DFT results

According to r²SCAN+rVV10, R3c ZnSnO3(11-20) on P21/c SrNb2O6(010) has a work of separation of 1.63 J/m^2, a shortest interfacial contact distance of 1.93 Å and an interfacial dipole shift of 0.830 eV.

According to r²SCAN+rVV10 with HSE06 band edges, Pm-3m TbMg(111) on P42/m La2Pd2O5(110) (remark: this method failed a lab check: a barrier's change between two metals on one substrate; 4f levels left out) has an n-type SBH of 0.656 eV and a p-type SBH of 2.20 eV.

According to r²SCAN with HSE06 band edges, Na on AlAs(001) (remark: this method failed a lab check: a barrier's change between two contacts on one III–V crystal; this method failed a lab check: a barrier's change between two nitrides or other such compounds on Si or Ge) has an n-type SBH of 0.602 eV and a p-type SBH of 1.39 eV.

According to r²SCAN+rVV10 with HSE06 band edges, P-6m2 TaN(10-10) on Pm-3m Ca3PN(100) (remark: this method failed a lab check: a barrier's change between two metals on one substrate) has an n-type SBH of 0.558 eV and a p-type SBH of 1.06 eV.